First-principles data

amorphous gallium zinc oxide with an atomic Ga:Zn ratio of 5:1, O atom (bonded to 3 Ga; 2.58 Å from the defect) at an O vacancy (charge +2; the missing O was bonded to 3 Ga; nearest metals Ga at 1.9 Å, Ga at 2.2 Å, Ga at 2.3 Å, Ga at 3.0 Å and Ga at 3.5 Å) | LAK on r2SCAN geometries (remark: such values missed their lab check; a learned potential made the glass) | quadrupole coupling C_Q of ¹⁷O 4.43 MHz